substitutional P on the Hf site in amorphous Hf41Si11N48, mean across local environments, one per site; PBEsol on r²SCAN geometries (remark: not checked against measurements; a learned potential made the glass; some hops differ from the host atom's; only 1 site gave a value; sites were chosen for an easy hop of the host's atom); binding energy to a neighbouring Hf vacancy (positive if they attract): 0.11 eV; activation energy of the vacancy hop relative to Hf's own (barrier difference less binding): 0.14 eV